Calculated properties

Compound & Case & Functional & Remark & Binding-energy shift of the Si 2p photoemission line from its mean position in the defect-free Si interior [eV] \\
\hline
SiO$_2$-on-silicon system with (111) substrate orientation & Si atom (bonded to 3 Si at 2.37 to 2.38 Å; 0.0 Å from the defect's centre; 0.3 Å into the Si from the interface) at a Si dangling bond (backed by three Si, a centre of the Pb family) (charge -1; 0.3 Å into the Si from the interface) in a stack & r²SCAN ΔSCF on HSE06 geometries & atoms' shifts narrowly missed their lab check; one small model of the interface; the frozen core made Si's shifts 12% too large in test molecules & -1.42 \\